First-principles data

Ru(0001)-(2×2) with 0.25 ML of O in hcp sites, surface Ru atom (bonded to H and 9 Ru, and to C of the adsorbate; 1.2 Å below the adsorbate-free surface's top heavy atom) beside intact adsorbed RuCp2, adsorbate coverage of 0.99 per nm²
functional: r²SCAN ΔSCF on r²SCAN+rVV10 geometries
remark: its lab check passed, but had no case like this
Ru 3d5/2 BE (vs. E_F, one-point calibration to experiment): 279.59 eV
Ru 3d5/2 relative binding energy (substrate line set to zero): -0.40 eV
initial-state term of ΔE_B(Ru 3d5/2) relative to the substrate line: -0.39 eV
core-hole screening contribution to the Ru 3d5/2 BE shift relative to the substrate signal: -0.01 eV